Computed values

PET-MAD-S 1.6 (machine-learned potential) gives ordered Sn₀.₀₆₂₅Ge₀.₈₇₅Si₀.₀₆₂₅ [R3m, #160] a lowest zone-centre optic mode frequency (negative when imaginary) of 28.33 cm^-1.
rVV10 gives Ru1 Y1 Zn4 [F4̄3m, #216] a lowest zone-centre optic mode frequency (negative when imaginary) of 92.28 cm^-1.
MACE-MPA-0 (machine-learned potential) predicts that Au2 O2 Sr1 [I4₁/amd, #141] has a lowest zone-centre optic mode frequency (negative when imaginary) of 22.25 cm^-1.
MACE-MPA-0 (machine-learned potential) predicts that CdSc4Ir2 [R-3m] has a lowest zone-centre optic mode frequency (negative when imaginary) of 71.27 cm^-1.
PET-OMAD-S (machine-learned potential) gives Ag1 Hg1 Rb1 Se2 [I4̄m2, #119] a lowest zone-centre optic mode frequency (negative when imaginary) of 36.48 cm^-1.
r2SCAN gives a sheet of SnSe (+1.5% biaxial strain in its plane) (remark: doubtful: it relaxed to a cell whose proportions differ from the given one's by over 8%) a lowest zone-centre optic mode frequency (negative when imaginary) of 55.26 cm^-1.
PBEsol gives Hg1 S1 Se1 Zn1 [P6₃mc, #186] a lowest zone-centre optic mode frequency (negative when imaginary) of 23.12 cm^-1, an energy at which optical absorption first reaches 10 per micrometre of 2.115 eV, a reflectance at 589 nm of 26.34 %, a 589 nm refractive index of 3.028, an extinction coefficient k at 589 nm of 0.466 and a 193 nm refractive index of 2.046.
SevenNet-0 (machine-learned potential) gives Dy4SnSiS2 [I-4m2] a lowest zone-centre optic mode frequency (negative when imaginary) of 41.50 cm^-1.
vdW-DF-cx predicts that Br1 F3 K4 [Pmmm, #47] has a lowest zone-centre optic mode frequency (negative when imaginary) of -50.18 cm^-1.
MACE-MPA-0 (machine-learned potential) predicts that MgMoF6 [Fm-3m] has a lowest zone-centre optic mode frequency (negative when imaginary) of -38.55 cm^-1.
PET-MAD-S 1.6 (machine-learned potential) gives Cu3 Mg1 [Pmmn, #59] a lowest zone-centre optic mode frequency (negative when imaginary) of 99.84 cm^-1.
r2SCAN+D4 predicts that xenon(II) bromide (XeBr₂) [I4/mmm, #139] has a lowest zone-centre optic mode frequency (negative when imaginary) of 47.19 cm^-1, an average ε_∞ of 2.730, a n_∞ (orientational average) of 1.652 and a Δn (n_e − n_o) of 0.521.
Tersoff (force field) predicts that ordered Ge₀.₈₇₅Si₀.₁₂₅ [P4̄m2, #115] has a lowest zone-centre optic mode frequency (negative when imaginary) of 100.3 cm^-1.
PBEsol predicts that As3 Li4 Mn1 O12 V1 [P1, #1] has a lowest zone-centre optic mode frequency (negative when imaginary) of 63.51 cm^-1.
PET-MAD-S 1.6 (machine-learned potential) gives Po1 Zr1 [P6₃/mmc, #194] (+1.5% [11̄00] uniaxial strain) a lowest zone-centre optic mode frequency (negative when imaginary) of 95.45 cm^-1.
PET-OMAD-S (machine-learned potential) predicts that Hg2 Pb1 Se2 Te1 [Immm, #71] has a lowest zone-centre optic mode frequency (negative when imaginary) of -54.70 cm^-1.
HSE06 gives La4 P2 Sb1 Te1 [P2/m, #10] a lowest zone-centre optic mode frequency (negative when imaginary) of 73.95 cm^-1.
PBEsol gives Co3 Ni2 Ru3 [Immm, #71] a lowest zone-centre optic mode frequency (negative when imaginary) of 147.5 cm^-1.
PBEsol predicts that RbUO3Cl [P21/m] (+1% uniaxial strain along [100]) has a lowest zone-centre optic mode frequency (negative when imaginary) of 37.35 cm^-1, an average ε_∞ of 3.623 and a n_∞ (orientational average) of 1.903.
PET-OMat-S (machine-learned potential) gives Fe4 W1 [I4/m, #87] a lowest zone-centre optic mode frequency (negative when imaginary) of 154.4 cm^-1.
Stillinger-Weber (force field) predicts that ordered Hg₀.₄Zn₀.₆Se [R3m, #160] has a lowest zone-centre optic mode frequency (negative when imaginary) of 31.74 cm^-1.
PET-OMat-S (machine-learned potential) predicts that Cd3 Se1 Sn2 Te4 [R3m, #160] has a lowest zone-centre optic mode frequency (negative when imaginary) of -32.48 cm^-1.
r2SCAN+D3(BJ) predicts that CFN [Pmmn] (at 1.5 GPa) has a lowest zone-centre optic mode frequency (negative when imaginary) of 46.37 cm^-1.
CHGNet 0.3.0+D3(BJ) (machine-learned potential) gives C20H14F4O4 [P-1] (at 0.5 GPa) a lowest zone-centre optic mode frequency (negative when imaginary) of -71.28 cm^-1.
PBEsol gives NiCr2TiO6 [R3] a lowest zone-centre optic mode frequency (negative when imaginary) of 203.3 cm^-1.
PET-OMat-S (machine-learned potential) gives Al1 Ga1 Mn4 N2 [P6̄m2, #187] a lowest zone-centre optic mode frequency (negative when imaginary) of 77.72 cm^-1.
r2SCAN predicts that Hg1 K1 N3 O6 [R3, #146] has a lowest zone-centre optic mode frequency (negative when imaginary) of 60.03 cm^-1.
HSE06 predicts that Ag1 La2 Pb1 [Fm3̄m, #225] has a lowest zone-centre optic mode frequency (negative when imaginary) of 56.02 cm^-1.
PBEsol gives hafnium silicon selenide (HfSiSe) [P4/nmm, #129] a lowest zone-centre optic mode frequency (negative when imaginary) of 96.59 cm^-1.
PBEsol predicts that Pt2PdNi3 [P3m1] has a lowest zone-centre optic mode frequency (negative when imaginary) of 49.23 cm^-1.
PBEsol gives Nb2TiMo [P4/mmm] a lowest zone-centre optic mode frequency (negative when imaginary) of 104.4 cm^-1.
r2SCAN predicts that Cu3 S1 Se1 Tl2 [R3m, #160] has a lowest zone-centre optic mode frequency (negative when imaginary) of 36.72 cm^-1.